crystal & case & method & remark & result \\
\hline
free-standing (001) slab of polar orthorhombic (Pca21) HfO2 with 6 cation layers & polar direction c, 1×2 lateral cell, positive face capped with 2 OH⁻ and negative face with 2 H⁺, 1 Mg atoms on the Hf sublattice and 1 vacant O site per 52 Å² cell, dopants confined to the outermost cation layer of the positive-polarity face & one-shot HSE06 on r²SCAN+rVV10 orbitals and geometries & not checked against measurements & solution energy (taking up rock-salt MgO and giving off monoclinic HfO2) 0.198 eV per Mg \\
unsupported (10-10) slab of corundum-type α-Al2O3 (space group R-3c) containing 8 cation layers & indexed on a 4.8 × 4.8 × 13.0 Å cell, 2×1 cell, bare, doped with 2 Mg for Al and 1 O vacancy per 123 Å² cell, dopants in the outermost cation layer & PBEsol on r²SCAN+rVV10 geometries & not checked against measurements & solution energy (taking up rock-salt MgO and giving off corundum) 0.036 eV per Mg; change on doping in the vacuum-level step (face near the dopants minus far face) -0.77 eV \\